clean AlN(0001)-(2×2) with Al adatoms, reaction AlCl3(g) → AlCl2* + Cl* (dissociative adsorption; AlCl2 goes to the Al adatom and Cl to the Al rest atom) at an adatom and the nearest rest atom (bare Al and bare Al), in-plane supercell area 1.00 nm²
functional: r2SCAN+rVV10
remark: not checked against measurements; one fragment hasn't reached its own site; other bonds change too
reaction energy (from the separated reactants to the product): -3.21 eV

a-Nb2O5, reaction Nb-O + H2S → Nb-SH + H-O of one molecule with one Nb-O bond, minimum from a search over such bonds
functional: PBE0-D3(BJ) on r2SCAN+rVV10 geometries
remark: the same calculation in r2SCAN+rVV10 missed its lab check on reaction energies; a learned potential made the glass; the search is unsure in glasses with a metal; the attacked bond doesn't fully break
reaction energy (from the free gas and the empty glass, negative if favourable): -0.68 eV

Ge(111), with one H on each top Ge atom, etch step (*Ge)GeI3 + I(g) → *Ge• + GeI4(g) (I• breaking the last Ge-Ge back bond), 1.25 nm² cell
functional: r2SCAN+rVV10
remark: not checked against measurements; its electronic state is in doubt; other bonds change too; without the halogen atom's spin-orbit coupling
reaction energy (from the separated reactants to the separated products): 0.01 eV
reaction energy (from the separated reactants to the adsorbed products, before desorption): -0.42 eV

elementary step AlH(CH3)2* → Al(CH3)2* + H* on the Al/Ni-terminated NiAl(110) surface precovered by 2.4 acac nm⁻², 1.64 nm² cell, acac: acetylacetonate
functional: RPBE//rev-vdW-DF2
remark: this method puts whole depositions too far uphill; an adsorbed state may be short-lived; the layer rearranges into a lower form than its reference
reaction energy (each species adsorbed separately): -0.48 eV

process Hf(NH3)Cl3(a) → Hf(HCl)(NH2)Cl2(a) at the Hf/N-terminated HfN(100) surface
functional: rev-vdW-DF2
remark: this method puts whole depositions too far uphill
reaction energy (each species adsorbed separately): 1.61 eV

Al(CH3CH(CH2)CH3)3(ads) + CuI(ads) → Al(CH3CH(CH2)CH3)3I(ads) + Cu(ads) on θ-CuAl2(101) with mixed Al/Cu termination
functional: RPBE//rev-vdW-DF2
remark: this method puts whole depositions too far uphill
reaction energy (each species adsorbed separately): -0.03 eV

dissociation of adsorbed CH3N(CH3)CH2C(CH2)O into adsorbed CH3N(CH3)CHC(CH2)O and H on Ni/Si-terminated NiSi(010) (b < a < c setting)
functional: optB88-vdW//rev-vdW-DF2
remark: not checked against measurements
reaction energy (each species adsorbed separately): -0.53 eV

reaction Zr(CH3)2* → Zr(CH2)(CH3)* + H* on Al-terminated D023-ZrAl3(110)
functional: RPBE//rev-vdW-DF2
remark: this method puts whole depositions too far uphill
reaction energy (each species adsorbed separately): 0.26 eV